Calculated properties

Nb₂PdSn (P2₁/m, #11) | r²SCAN | width of hyperbolic range 0.00 eV | mean interband ε2 from 800 to 2500 nm 51
KInTe2 (I4/mcm) | r2SCAN+rVV10 | shear modulus 14.0 GPa | Young's modulus 34.5 GPa | Poisson ratio 0.23 | density 5.01 g/cm³ | hydrostatic bulk modulus 21.3 GPa | universal anisotropy index 0.34
HfTi₂Si₂ (P4/mbm, #127) | r²SCAN | reflectance (450 nm) 45 % | reflectance (550 nm) 49 % | reflectance (633 nm) 51 % | reflectance (650 nm) 50 %
Ti₃PtAl₂N (Fd3̄m, #227) | r²SCAN | calculated band gap 0.00 eV
CsTlTiO3 (Cmcm) | r²SCAN | nearest neighbours (Ti–O) 1.74 Å | nearest neighbours (Tl–O) 2.50 Å | nearest neighbours (Cs–O) 3.06 Å
SrMg₄Pt₂ (P4₂/mnm, #136) | r²SCAN | width of hyperbolic range 0.00 eV | mean interband ε2 from 800 to 2500 nm 33
LiTl2ScF6 (Fm-3m) | r²SCAN | energy above hull 0.0 meV/atom | cohesive energy 4.63 eV/atom | density 6.59 g/cm³ | formation energy with spin-orbit coupling -3.086 eV/atom
K3AgU2S6 (C2/m) | r2SCAN+rVV10 | mean Bader basin volume (K) 20.6 Å³ | mean Bader basin volume (Ag) 20.8 Å³ | mean Bader basin volume (U) 19.6 Å³ | mean Bader basin volume (S) 30.7 Å³
C₇H₄AgNO₂S₂ (P2₁/c, #14) | r2SCAN+rVV10 | electron mass within layers 2.1 m_e | electron density of states mass 2.5 m_e | effective density of conduction states at 300 K 9.8e+19 per cm³ | distance to the next conduction band 0.06 eV | hole mass 3.4 m_e | hole mass within layers 2.3 m_e
Sc₄RuAg (P4/mmm, #123) | r²SCAN | states at the Fermi level per eV per atom of its element (Sc 3d) 0.81 | states at the Fermi level per eV per atom of its element (Ru 4d) 0.19 | states at the Fermi level per eV per atom of its element (Ag 4d) 0.072
AcV₃(BO₃)₄ (R3, #146) | r2SCAN+U | mean spins with what they induce (V) 2 μB
SmScGe (I4/mmm, #139) | r²SCAN | states at the Fermi level 0.51 per eV per atom